* the reaction Mo(C6H6)* + O* → Mo* + cyclo[CH(O)CHCHCHCHCH]* on Mo(110): harmonic transition-state theory on rev-vdW-DF2 (remark: this method missed its lab check on barriers; an adsorbate's ring lies on the surface, and has nearly left its metal; only an estimate, as no saddle converged) log10 of the forward rate constant in s⁻¹ at 200 °C, per site at unit coverages -8.4, log10 of the forward rate constant in s⁻¹ at 300 °C, per site at unit coverages -4.7, log10 of the forward rate constant in s⁻¹ at 400 °C, per site at unit coverages -2.1